Computed values

We ran PBEsol on r²SCAN+rVV10 geometries on K/Ta co-doped perovskite BaTiO3 (4 K_Ba + 4 Ta_Ti per 8 f.u.) (unstressed Cc phase, one quasi-random configuration, a ≤ b ≤ c in the pseudocubic frame) (remark: not checked against measurements) and found that its mean Born effective charge of Ba along a is 2.73 e, its mean Born effective charge of Ba along b is 2.77 e, its mean Born effective charge of Ba along c is 2.77 e, its mean Born effective charge of K along a is 1.17 e, its mean Born effective charge of K along b is 1.18 e and its mean Born effective charge of K along c is 1.18 e.
We ran PBEsol on r²SCAN+rVV10 geometries on BaTiO3 in its perovskite form (commensurate (001) film on LaNiO3, space group P4mm, indexed on the pseudocubic cell with a ≤ b) (remark: not checked against measurements) and found that its mean Born effective charge of Ba along a is 2.75 e, its mean Born effective charge of Ba along b is 2.75 e, its mean Born effective charge of Ba along c is 3.00 e, its mean Born effective charge of Ti along a is 6.72 e, its mean Born effective charge of Ti along b is 6.72 e and its mean Born effective charge of Ti along c is 4.14 e.